First-principles data

At the DD-RSH-CAM level, Cl_Se in Zn4SeS3 in No. 215 (ordered alloy) (remark: a charge may not be stable; this method missed its lab check) shows an acceptor level (−/0) above Ev of 3.70 eV and an acceptor level (−/0) below Ec of 0.00 eV.